{"compound": "c-Si", "system": "Ga on a lattice site complexed with Se on a lattice site (Ga_Si–Se_Si), charge 0, spin 1/2, about C3v symmetry, nucleus: Si with 4 Si at 2.35 to 2.36 Å, 3.72 Å from the atom with the most spin, mean of 6 alike", "method": "DD-PBE0 on HSE06 geometries", "remark": "probably depends on the cell's size; the isotropic part lacks core polarization", "isotropic hyperfine interaction with the ²⁹Si nucleus [MHz]": -14.9, "anisotropic HF interaction constant b for ²⁹Si (defined by A∥ = a + 2b) [MHz]": -0.73}
{"compound": "4H-SiC", "system": "F atom occupying a C lattice site complexed with a Sc atom occupying a Si lattice site (F_C–Sc_Si), 4H polytype, charge +1, spin 1/2, on the hexagonal site of C and the quasi-cubic site of Si, about Cs symmetry, nucleus: Si with 4 C at 1.87 to 1.90 Å, 2.92 Å from the atom with the most spin, mean of 2 alike", "method": "DD-PBE0 on HSE06 geometries", "remark": "the isotropic part lacks core polarization", "isotropic hyperfine interaction with the ²⁹Si nucleus [MHz]": -28.8, "anisotropic HF interaction constant b for ²⁹Si (defined by A∥ = a + 2b) [MHz]": -2.11}
{"compound": "quartz (SiO2)", "space_group": "P3_221, #154", "system": "B atom occupying a Si lattice site complexed with a Hf atom occupying a Si lattice site (B_Si–Hf_Si), charge 0, spin 1/2, about C1 symmetry, nucleus: Si with 4 O at 1.60 to 1.62 Å, 3.35 Å from the atom with the most spin", "method": "DD-PBE0 on HSE06 geometries", "remark": "the isotropic part lacks core polarization", "isotropic hyperfine interaction with the ²⁹Si nucleus [MHz]": 0.49, "anisotropic HF interaction constant b for ²⁹Si (defined by A∥ = a + 2b) [MHz]": -0.31}
{"compound": "β-Si3N4", "space_group": "P63/m", "system": "P on Si's site next to Ti on Si's site, charge -2, spin 1/2, about C1 symmetry, nucleus: Si with 4 N at 1.68 to 1.75 Å, 3.1 Å from the atom with the most spin, the lower in isotropic coupling's size of 2 such", "method": "HSE06 hybrid DFT", "remark": "the isotropic part lacks core polarization", "isotropic hyperfine interaction with the ²⁹Si nucleus [MHz]": -19.2, "anisotropic HF interaction constant b for ²⁹Si (defined by A∥ = a + 2b) [MHz]": -0.47}
{"compound": "zinc-blende Si0.5Ge0.5", "system": "P atom occupying a Ge lattice site complexed with an O interstitial (P_Ge–O_i), an ordered alloy, charge 0, spin 1/2, about Cs symmetry, nucleus: Si with 4 Ge at 2.40 to 2.41 Å, 5.99 Å from the atom with the most spin, mean of 2 alike", "method": "HSE06 hybrid DFT", "remark": "this charge is never the stable one; probably depends on the cell's size; sensitive to the k-mesh; the isotropic part lacks core polarization", "isotropic hyperfine interaction with the ²⁹Si nucleus [MHz]": -21.2, "anisotropic HF interaction constant b for ²⁹Si (defined by A∥ = a + 2b) [MHz]": -0.91}